{"compound": "tetragonal BaCoS2", "space_group": "I-42d, #122", "method": "r2SCAN meta-GGA", "largest altermagnetic splitting [eV]": 0.06, "lead of the best altermagnetic order over the best other [meV per magnetic atom]": 21.2}
{"compound": "rhombohedral K3As11", "space_group": "R3, #146", "method": "r2SCAN+rVV10", "theoretical band gap [eV]": 1.40}
{"compound": "rhombohedral Tl2Y2SnS5", "space_group": "R3m, #160", "method": "HSE06 hybrid DFT", "theoretical least direct gap [eV]": 1.42}
{"compound": "La2NiPtO6", "space_group": "P21/c", "method": "DFT (PBE)", "magnetic moment [μB per atom]": 0.20}
{"compound": "CsCr2F6", "space_group": "C2/m", "method": "PBE+U", "density [g/cm³]": 3.81}
{"compound": "cubic ordered Hf0.5Zr0.5Co2", "space_group": "F-43m, #216", "system": "compare: unasked", "method": "DFT (PBEsol)", "volume in PBEsol [Å³ per atom]": 13.03, "formation energy in PBEsol [eV per atom]": -0.383, "largest moment on an atom in PBEsol [μB]": 0.00}
{"compound": "trigonal LiCoPdF6", "space_group": "P-31c, #163", "method": "r2SCAN meta-GGA", "density [g/cm³]": 4.82, "energy above competing phases [meV/atom]": -17, "cohesive energy [eV/atom]": 3.92}
{"compound": "WMo2Se6", "space_group": "Cm", "method": "r2SCAN+D4", "formation energy [eV per atom]": -0.71}
{"compound": "monoclinic Li3Fe2O5", "space_group": "C2/m, #12", "method": "r2SCAN meta-GGA", "formation energy [eV per atom]": -1.88}
{"compound": "Cs2NiAuO4", "space_group": "Amm2", "method": "r2SCAN+U", "theoretical least direct gap [eV]": 1.40}
{"compound": "orthorhombic AcCdInO4", "space_group": "Pnma, #62", "method": "r2SCAN meta-GGA", "density [g/cm³]": 7.16, "energy above competing phases [meV/atom]": 121, "cohesive energy [eV/atom]": 4.85}
{"compound": "InTaS3I", "space_group": "Pca21", "method": "r2SCAN+rVV10", "remark": "the magnetic order is undecided", "largest atomic moment [μB]": 0.29, "magnetisation [T]": 0.04, "size of the spin polarisation at Fermi level [%]": 56}
{"compound": "rhombohedral La2CdS2I4", "space_group": "R-3m, #166", "method": "r2SCAN+rVV10", "volume [Å³ per atom]": 36.0}
{"compound": "triclinic SrPb2(PF6)F5", "space_group": "P1, #1", "method": "DFT-LDA", "density [g/cm³]": 5.77}
{"compound": "Cs4Tl3Ni2F11", "space_group": "I4/mmm", "method": "r2SCAN+U", "largest atomic moment [μB]": 1.73, "magnetisation [T]": 0.00, "lead of parallel spins over the best other order [meV per magnetic atom]": -47}
{"compound": "Rb2NaBiF6", "space_group": "Fm-3m", "method": "r2SCAN+rVV10", "density [g/cm³]": 4.85, "energy above competing phases [meV/atom]": 21, "cohesive energy [eV/atom]": 3.92}
{"compound": "tetragonal CeOs4B4", "space_group": "P4_2/nmc, #137", "method": "DFT (PBE)", "magnetic moment [μB per atom]": 0.00}
{"compound": "Li2AgF4", "space_group": "P21/c", "method": "DFT (PBEsol)", "width of the frontier d band [eV]": 1.72, "strongest hopping in the frontier d bands [eV]": 0.220, "dimensions in which the strong hoppings join the ions": 2, "spread of the frontier d orbitals' levels [eV]": 0.00}
{"compound": "rhombohedral Al2CrMoO6", "space_group": "R3, #146", "method": "HSE06 hybrid DFT", "volume [Å³ per atom]": 9.5}
{"compound": "quartz-type boron orthophosphate", "space_group": "P3_121, #152", "method": "G0W0@r2SCAN", "least direct gap by G0W0 from r2SCAN [eV]": 11.21, "excess of the least direct gap over the band gap by G0W0 from r2SCAN [eV]": 0.14}
{"compound": "monoclinic Cu4NbS4Cl", "space_group": "C2, #5", "method": "r2SCAN+rVV10", "volume [Å³ per atom]": 19.6}
{"compound": "hematite (diiron trioxide)", "method": "PBE+U", "magnetic moment [μB per atom]": 0.00, "experiment": "saturation moment per atom = 0.002 μB (α (hematite), in a saturating field, along perpendicular to [111], weak ferromagnetic moment of canted antiferromagnet)"}
{"compound": "orthorhombic Sb2S3 (diantimony trisulfide)", "space_group": "Pnn2, #34", "method": "r2SCAN meta-GGA", "density [g/cm³]": 3.98, "energy above competing phases [meV/atom]": 27, "cohesive energy [eV/atom]": 3.07, "experiment": "Sb2S3 (Pnma): cohesive energy = 3.12 eV per atom (heats of formation); Sb2S3 (black, Pnma): density = 4.6 g/cm³ (298 K)"}
{"compound": "hexagonal Fe2As (diiron arsenide)", "space_group": "P-62m, #189", "method": "DFT (PBE)", "density [g/cm³]": 8.23, "cohesive energy [eV/atom]": 4.32, "states at Fermi level [per eV per atom]": 0.92}